Calculated properties

r²SCAN predicts that Ca2Y2O5 (Cmcm) has a net magnetic moment μ of 0.00 μB/atom.

r²SCAN+U gives Ni2Ba3O5 (P4/mmm) a net magnetic moment μ of 0.00 μB/atom.

r²SCAN+U, by a search for non-collinear orders gives Cu2SrO3 (Cmmm) a net magnetic moment (non-collinear calculation) of 0.00 μB per formula unit.

r²SCAN predicts that InTiSrSi2 (Pmn21) has a formation enthalpy of -0.33 eV per atom.

r²SCAN gives a (210) slab of Sn8LiCs7 (Pa-3) a surface formation energy of 0.22 J/m^2.

r²SCAN+U gives RhMnLiO4 (P4122) a bulk modulus K of 136 GPa.

r²SCAN gives CaCuMgVSe4 (R3m) (remark: the magnetic order is undecided) a largest local moment of 2.16 μ_B, a net magnetization of 0.15 T, a magnitude of the spin polarization at the Fermi level of 74 % and a magnetic energy difference ΔE = E_other − E_FM (lowest-energy other order) of 0.0 meV per magnetic atom.

r²SCAN+U predicts that TiLuO3 perovskite has a net magnetic moment μ of 0.20 μB/atom.

r²SCAN+U+rVV10 gives Cs4MnCl6 (P4/mnc) a formation enthalpy of -2.10 eV per atom.

r²SCAN gives GaRh3Co2Fe6 (P2/m) a computed electronic band gap of 0.00 eV.

r²SCAN predicts that In3O5 (P1) has a computed direct band gap of 1.09 eV.

HSE gives Ba2Fe2O5 (Ama2) a computed direct band gap of 3.02 eV and a computed electronic band gap E_g with SOC included of 3.01 eV.